DFT results

compound & space group & case & method & remark & result \\
\hline
w-Al₀.₇₅Sc₀.₂₅N with 6.25% Hf and 2.08% compensating vacancies on the cation sublattice & - & (0001) film, εxx = εyy = +1%, single SQS cell (Al₃₂Sc₁₂Hf₃N₄₈), lowest unconstrained switching pathway found, 48 f.u. switched & r²SCAN+rVV10 & - & saddle-point volume per cation site 22.94 Å^3; c/a ratio at the transition state 1.466; computed bandgap (at the transition state) 2.86 eV \\
reaction Ru(cymene)(chd)* → Ru(cyclo[C(CH(CH3)2)CHCHC(CH2)CHCH])(chd)* + H* on Ru(0001) precovered with 5.0 O per nm² & - & 1.59 nm² cell, chd: 1,3-cyclohexadiene, cymene: p-cymene & RPBE//rev-vdW-DF2 & any barrier to entering the layer is left out & apparent activation energy relative to the gas-phase reactant 1.88 eV \\
MgZnO2 (Pmc21) with Si on 6.25% of the Mg sites (1.3×10²¹ cm⁻³) & - & ordered alloy, periodic array of neutral dopants, at the undoped r2SCAN lattice, no spin-orbit coupling & TASK on r²SCAN geometries & not checked against measurements & number of free electrons donated by each dopant atom 2 \\
alpha-quartz SiO2 & P3221 & B on Si's site next to P on Si's site, net spin 1 μB at charge -1 and 0 μB at charge -2, in a metastable form at charge -1 & r²SCAN + one-dimensional multiphonon theory with HSE06 coupling & one charge is never the lowest (negative U); the pair isn't bound at some charges; one vibration describes it poorly; the repulsion is overstated; such values missed their lab check badly, and real capture can be far faster & electron capture cross section by direct multiphonon emission at 300 K for the defect in charge state -1 9.5e-23 cm² \\
amorphous multicomponent oxide with In, Ga and Zn cations in a mole ratio of 1:3:6 & - & O atom (bonded to 2 Ga and 1 Zn; 3.23 Å from the defect) at an O vacancy (charge +2; the missing O was bonded to 2 Ga and 2 Zn; nearest metals Zn at 2.1 Å, Ga at 2.5 Å, Zn at 2.5 Å, Ga at 3.3 Å and Ga at 3.3 Å) & r2SCAN & not checked against measurements; a learned potential made the glass; includes a lasting rearrangement of the glass; without the cell's charged background, about 0.2 eV higher per unit of positive charge; with the core hole its sign may differ & initial-state contribution to the O 1s binding energy shift from the average over O atoms in the defect-free film 0.33 eV; initial-state O 1s core-level binding energy shift relative to the same atom in the defect-free structure -0.17 eV \\
amorphous In-Ga-Zn oxide (In:Ga:Zn = 1:2:1) & - & O atom (neighbours Zn at 1.91 Å (which has 4 O), Zn at 1.92 Å (4 O), Zn at 1.94 Å (3 O); 2.69 Å from the defect) at an O vacancy with one H 3.4 Å away (charge 0; as H on metal; the missing O was bonded to 1 In, 2 Ga and 1 Zn; the metals nearest to the vacant site are In at 1.8 Å, Zn at 2.0 Å, Ga at 2.5 Å, Ga at 3.2 Å and Ga at 3.3 Å) & r2SCAN & a learned potential made the glass; this form is never the stable one in HSE06 & Ns↑ − Ns↓ in the atom's PAW sphere 0.006 electrons; p-projected spin density integrated over the atomic PAW sphere 0.062 electrons \\
orthorhombic Hf0.5Zr0.5O2 between W(001) electrodes & - & O atom (bonded to 1 Hf at 2.04 Å and 2 Zr at 2.15 to 2.16 Å; 3.3 Å from the defect's centre; 3.6 Å into the orthorhombic Hf0.5Zr0.5O2 from the electrode's outer plane that the polarization points towards) at an O vacancy (2.0 Å into the orthorhombic Hf0.5Zr0.5O2 from the electrode's outer plane that the polarization points towards) in a stack & r²SCAN ΔSCF & atoms' shifts narrowly missed their lab check; one small model of the interface & O 1s BE shift vs. the same atom without the defect -0.43 eV \\
threefold-coordinated Si site (two Si neighbors, one O neighbor) with Cl added to its dangling bond near the SiO₂/Si(001) boundary & - & 1.3 Å deep in Si, measured from interface 1 & r2SCAN & one site in one model; shallow levels aren't counted; a lower structure may be missing & most stable charge state over the full Si bandgap 0.00 e \\